Calculations on antiperovskite Mn3GaC [Pm-3m] (on the lattice of Mn3GaN) with DFT-PBEsol yield a N(E) within ~0.2 eV of E<sub>F</sub> of 0.703 states/eV per atom, a degree of spin polarisation around E<sub>F</sub> of -36.34 % and a largest atomic spin magnetic moment of 1.302 μ_B. In experiments on unstrained Mn3GaC (cubic, Pm-3m), the ordered moment is 1.8 μB (for Mn, 4.2 K).